Formula; Case; Theory; Remark; Result
aminated monoclinic HfO2(001) surface with 3.8 NH2 and 3.8 OH groups per nm² (all in bridging sites); "reaction N-H* + HfCl4 → N-HfCl3* + HCl at a full inhibitor layer of aniline (bound by aniline + NH2* → C6H6N* + NH3; 3.8 per nm²), less one molecule per cell,, lateral cell area: 1.06 nm²"; HSE06-D3(BJ)//r2SCAN+rVV10; "not checked against measurements; the slab has a lower form"; "energy of the transition state with respect to the separated reactants -0.83 eV; activation barrier relative to the adsorbed state 1.40 eV; inhibitor-induced shift in transition-state energy (inhibited minus uninhibited surface, each at its best site) 0.35 eV; reaction energy with the products still adsorbed, referenced to the separated reactants -1.30 eV; reaction energy between isolated reactants and isolated products -0.92 eV"
bare Ru(0001); "reaction [C3H3N2]* + Ru(tmm)(CO)3 → [C3H3N2]Ru(tmm)(CO)2* + CO (Ru(tmm)(CO)3 = tricarbonyl(trimethylenemethane)ruthenium) at a full inhibitor layer of imidazole (bound by imidazole → C3H3N2* + ½ H2; 4.4 per nm²), 1.57 nm² cell"; optB88-vdW//r2SCAN+rVV10; not checked against measurements; reaction energy with the products still adsorbed, referenced to the separated reactants -0.15 eV